Calculated properties

[HISS] β-Ga2O3 (C2/m), F on the O site next to a Ga vacancy, 4 O around the Ga site (mean 1.84 Å) and 3 Ga around the O site (mean 1.91 Å), M = 3 μ_B for charge +1, 2 μ_B for charge 0, charge 0 in its metastable form (remark: the spin is unsure): mass-weighted displacement ΔQ between the charge states (+1/0) = 2.57 amu^½ Å, largest displacement of an atom between the charge states (+1/0) = 0.15 Å
[DFT-HSE06] wurtzite GaN (P63mc), Al on Ga's site next to Be on Ga's site, net spin 1 μB at charge 0 and 0 μB at charge -1: mass-weighted displacement ΔQ between the charge states (0/-1) = 2.71 amu^½ Å, largest displacement of an atom between the charge states (0/-1) = 0.46 Å